Simulation summary

Compound	Space group	Method	net magnetization [μB per atom]
As4Se3	Pnma, no. 62	r2SCAN	0.00
Li6Y(BO3)3	P21/c, no. 14	r2SCAN	0.00
calcium gold oxide (CaAu2O4)	I41/a, no. 88	r2SCAN	0.00
Cs2Li3GaO4	Ibam	r2SCAN	0.00
scandium oxide (Sc4O5)	I4/m, no. 87	r2SCAN	0.00
thallium lanthanum fluoride (TlLaF4)	Pnma, no. 62	HSE06	0.00
LaY7O12	C2/c	HSE06	0.00
LaFe3(BO3)4	R32	r2SCAN+U	0.00
AsS2	P21, no. 4	r2SCAN+rVV10	0.00
thallium copper hafnium selenide (TlCuHfSe3)	Cmcm, no. 63	HSE06	0.00
Ca3PtZn2	Pnma	r2SCAN	0.00
Ge2N3H	Cmc21, no. 36	r2SCAN	0.00
V6GeC3	P21/m, no. 11	r2SCAN	0.00
CdZnGe2P4	I-4, no. 82	r2SCANh	0.00
zirconium tin oxide (ZrSnO4)	P2/c, no. 13	PBE0	0.00
Al17O21N3	P1, no. 1	HSE06	0.00